Ge8SnSe7 [Pm], intermediate pair; r2SCAN+rVV10 (remark: doubtful); interaction energy of the pair (negative for attraction): -0.330 eV
ordered Mg0.25Zn0.625Cd0.125Se [P-42m], intermediate pair; PET-OMAD-S (machine-learned potential); interaction energy of the pair (negative for attraction): -0.041 eV
Y7LuAsP3Te4 [C2], intermediate pair; HSE12 (remark: doubtful: it includes the strain energy of another functional's geometry); interaction energy of the pair (negative for attraction): -0.004 eV
Sr6Au9Ag3Al10Cd2 [P2], large pair separation; r2SCAN+SOC (remark: doubtful: it includes the strain energy of another functional's geometry); interaction energy of the pair (negative for attraction): 0.087 eV
Zr6PS9Te2, sheet, far pair; PBEsol (remark: doubtful: the reference from which the result counts may be unsound); interaction energy of the pair (negative for attraction): -0.312 eV
Mg7BiTe8 [Cm], close pair; PBEsol (remark: doubtful: the cell's symmetry or starting geometry may have kept it from a lower structure); interaction energy of the pair (negative for attraction): -1.362 eV
Sn5PbSiO8 [P1], short dopant–dopant distance; r2SCAN+rVV10+SOC (remark: doubtful: it includes the strain energy of another functional's geometry); interaction energy of the pair (negative for attraction): -0.117 eV
Sc3Al3SiN5 [Cm], large pair separation; r²SCAN (remark: doubtful: it includes the strain energy of another functional's geometry); interaction energy of the pair (negative for attraction): -1.832 eV
Sc7TaAg4Zn4 [I4/mmm], middle pair; r2SCAN+SOC (remark: doubtful: it includes the strain energy of another functional's geometry); interaction energy of the pair (negative for attraction): -0.228 eV
Hf9Zr3N5F [Cm], middle pair; PBEsol (remark: doubtful: the reference from which the result counts may be unsound); interaction energy of the pair (negative for attraction): 0.011 eV
Zr3Ti5PN7 [P1], short dopant–dopant distance; HSE06 (remark: doubtful: it includes the strain energy of another functional's geometry); interaction energy of the pair (negative for attraction): -0.605 eV
LaPd4Zn7Ga [Cm], short dopant–dopant distance; HSEsol (remark: doubtful: it includes the strain energy of another functional's geometry); interaction energy of the pair (negative for attraction): -0.089 eV
Na6Ca3Ge3Se2Br16 [P1], close pair; PBEsol; interaction energy of the pair (negative for attraction): -1.034 eV
Ta4SbS7 [P-6m2], intermediate pair; LDA (remark: doubtful: it includes the strain energy of another functional's geometry); interaction energy of the pair (negative for attraction): 0.256 eV
Mg7CdGe4O16 [C2221], middle pair; PBEsol; interaction energy of the pair (negative for attraction): -0.150 eV
Au3Cu12Zn10Ag2 [C2], far pair; HSE06 (remark: doubtful: it includes the strain energy of another functional's geometry); interaction energy of the pair (negative for attraction): -0.060 eV